We ran PBEsol+DMFT on a freestanding sheet of CrGaSe$_{3}$ [Cmc2$_{1}$] (1 layer) and found that its calculated bandgap energy is 1.02 eV.
When a (001) film of Ni3P (about 10 Å thick, with Co for the outermost Ni) is calculated with HISS (remark: doubtful), the work function is 3.51 eV.
When As4Te3S3 [Cm] is calculated with r2SCAN+D4 (remark: doubtful: it includes the strain energy of another functional's geometry), the enthalpy of formation is -0.06 eV atom⁻¹.
We ran MACE-MPA-0 (machine-learned potential) on Hf3InP [Cmcm] and found that its enthalpy of formation is -0.59 eV atom⁻¹.
When a Hf$_{3}$Cu$_{4}$Si$_{2}$(10-10) slab [P-62m] (21.6 Å film) is calculated with HSE03, the work function is 3.46 eV.
When Pb$_{3}$GeSn$_{8}$S$_{8}$Te$_{2}$Se$_{2}$ [Cm] is calculated with DFT (PBEsol), the V/N is 26.4 A^3/atom.
When a HfCrAl$_{4}$(001) slab [Pmma] (13.1 Å film) is calculated with r2SCAN meta-GGA, the electronic DOS in a window of about ±0.2 eV centered on the Fermi energy is 0.426 states/eV per atom, the spin polarisation in the vicinity of the Fermi level is -7.62 % and the largest local magnetic moment (spin contribution) is 3.437 μB.
When a Ge dopant on a Si site in Mn5Si3-type Nb$_{5}$Si$_{3}$ (1 in 12) is calculated with r2SCAN meta-GGA, the substitution energy E$_{sub}$ is 0.32 eV.
When Sn$_{2}$SSe$_{3}$ [P-1] is calculated with rev-vdW-DF2, the V/N is 26.2 A^3/atom.
We ran HLE17 on a neutral vacant O site in RbVOBr$_{4}$ [C2] (28-atom cell) (remark: doubtful) and found that its calculated width of the largest electronic gap close to E$_{F}$ is 0.356 eV.
When a NiAuSnBi(11-20) slab [P3m1] (8.4 Å film) is calculated with HSE06 hybrid DFT, the electronic DOS in a window of about ±0.2 eV centered on the Fermi energy is 0.470 states/eV per atom.
We ran DFT (PBEsol) on Ca$_{4}$In$_{8}$O$_{15}$N [P1] and found that its largest local magnetic moment (spin contribution) is 0.588 μB.
We ran HSE06 hybrid DFT on an Al dopant on a Zn site (site 2 of 2) in MgBe$_{2}$Zn$_{2}$S$_{5}$ [R3m] (1 in 6) and found that its calculated width of the largest electronic gap close to E$_{F}$ is 3.601 eV and its calculated HOMO-LUMO gap is 0.000 eV.
When Hf$_{3}$Nb$_{2}$Mo$_{3}$C$_{4}$ [P3m1] is calculated with PET-OMAD-S (machine-learned potential), the enthalpy of formation is -0.24 eV atom⁻¹.
When a neutral N vacancy (next to 2 Hf and 4 Ti) in Hf3TiN4 [P4/mmm] (32-atom cell) is calculated with r2SCAN meta-GGA, the mean outward relaxation of the nearest neighbours around the defect is 0.025 Å and the largest atomic shift in the host crystal is 0.040 Å.
When Ti4CoIr3Ge4 [Pm] is calculated with PET-OMat-S (machine-learned potential), the V/N is 15.1 A^3/atom.